With r2SCAN+rVV10, we obtain for a top Zr atom (originally bonded to 6 F) carrying 2 CH3 (the surface has 2 F fewer) on amorphous ZrF4 (A = 1.39 nm² per surface cell) (remark: one site of one small amorphous model) a Bader charge of the Zr atom of 2.54 e, a total Bader charge of the ligands of -0.93 e, an outward displacement of the Zr atom of 0.16 Å, a length of the Zr atom's shortest bond to the surface of 2.15 Å and a number of the Zr atom's remaining bonds to the surface of 5. Calculations on a top Zr atom (originally bonded to already come out onto the surface, 6.4 Å from its site, and has 6 F) carrying 1 C2H5 (the surface has 1 F fewer) on fluorinated monoclinic ZrO2(-111), with 18.0 F per nm² (in a rebuilt form of the surface, 1.33 nm² cell) with r2SCAN+rVV10 (remark: includes a rearrangement of the surface; the surface has many rebuilt forms, and lower ones may exist; the surface is metastable, as it has a lower form) yield a Bader charge of the Zr atom of 2.61 e, a total Bader charge of the ligands of -0.32 e, an outward displacement of the Zr atom of -2.66 Å, a length of the Zr atom's shortest bond to the surface of 2.05 Å and a number of the Zr atom's remaining bonds to the surface of 7. Calculations on a top Zr atom (originally bonded to 6 F) carrying 2 acac (the surface has 2 F fewer) on β-ZrF4(100) slab (A = 1.54 nm² per surface cell) with r2SCAN+rVV10 (remark: crowded by its periodic images) yield a Bader charge of the Zr atom of 2.87 e, a total Bader charge of the ligands of -1.10 e, an outward displacement of the Zr atom of -0.02 Å, a length of the Zr atom's shortest bond to the surface of 2.08 Å and a number of the Zr atom's remaining bonds to the surface of 5.